When a neutral Si vacancy in Sr2SiS4 (space group Ama2) (28-atom cell, from the pure elements) is calculated with DFT (r2SCAN), the E_f is 5.00 eV.

When a neutral missing Br atom (v_{Br}) (site 2 of 3) in orthorhombic Zr2IBr5 (space group Amm2) (32-atom supercell, elemental reference states) is calculated with DFT (LDA) (remark: doubtful: it includes the strain energy of another functional's geometry), the E_f is 4.11 eV.

We ran hybrid DFT (HSE06) on a neutral missing Ba atom (v_{Ba}) in tetragonal Ba2PdZn3Ga4 (space group P-4m2) (30-atom supercell, elemental reference states) (remark: doubtful: it includes the strain energy of another functional's geometry) and found that its E_f is 3.17 eV.

When a neutral missing Co atom (v_{Co}) (12-fold site) in tetragonal Co9B2Si4 (space group I-42m) (30-atom supercell, elemental reference states) is calculated with DFT (PBEsol), the E_f is 1.41 eV.

When a neutral missing P atom (v_{P}) in tetragonal LaCo2BP (space group I4mm) (25-atom supercell, elemental reference states) is calculated with SevenNet-0 (machine-learned potential), the E_f is 3.58 eV.

When a neutral missing Se atom (v_{Se}) (site 2 of 2) in rhombohedral RbCrSe2 (space group R3m) (28-atom supercell, elemental reference states) is calculated with DFT (PBEsol), the E_f is 3.07 eV.

When a neutral missing Rh atom (v_{Rh}) (11-fold site) in hexagonal SrRh6Sn3As (space group P-6m2) (33-atom supercell, elemental reference states) is calculated with DFT (PBEsol), the E_f is 1.41 eV.

When a neutral missing Zr atom (v_{Zr}) in orthorhombic ZrMoO4 (space group Cmmm) (24-atom supercell, elemental reference states) is calculated with DFT (r2SCAN), the E_f is 7.36 eV.

When a neutral missing As atom (v_{As}) (site 1 of 4) in tetragonal Ga5Al2As7 (space group I-4m2) (28-atom supercell, elemental reference states) is calculated with vdW-DF2 (remark: doubtful: it includes the strain energy of another functional's geometry), the E_f is 1.63 eV.

When a neutral Pt-on-Rh antisite defect (Pt_{Rh}) (site 1 of 2) in tetragonal RuRh2Pt (space group I-4m2) (32-atom supercell, elemental reference states) is calculated with hybrid DFT (HSE06) (remark: doubtful: it includes the strain energy of another functional's geometry), the E_f is -0.15 eV.

When a neutral missing Rh atom (v_{Rh}) in tetragonal RhCu4 (space group I4/m) (30-atom cell, Rh-rich growth conditions) is calculated with SevenNet-l3i5 (machine-learned potential), the E_f is 1.03 eV.

When a neutral missing Hg atom (v_{Hg}) (site 2 of 2) in tetragonal CdHg3Te4 (space group P-4m2) (32-atom supercell, elemental reference states) is calculated with hybrid DFT (HSE06) (remark: doubtful: it includes the strain energy of another functional's geometry), the E_f is 2.32 eV.

When a neutral Au-on-Ni antisite defect (Au_{Ni}) in monoclinic Ni2AuAgSn4 (space group C2/m) (32-atom supercell, elemental reference states) is calculated with r²SCAN+rVV10, the E_f is 0.42 eV.

We ran PET-OMat-S (machine-learned potential) on a neutral missing Pt atom (v_{Pt}) (site 2 of 4) in monoclinic Sr3Pt8Zn (space group Cm) (36-atom supercell, elemental reference states) and found that its E_f is 1.90 eV.

We ran DFT (PBEsol) on a neutral missing As atom (v_{As}) (site 2 of 3) in tetragonal La2MnPt3As4 (space group P-4m2) (30-atom supercell, elemental reference states) (remark: not the ground state) and found that its E_f is 1.00 eV.

When a neutral Ti vacancy (site 1 of 2) in Ti3MnPt12 (space group P4/mmm) (32-atom cell, from the pure elements) is calculated with DFT (r2SCAN), the E_f is 3.89 eV.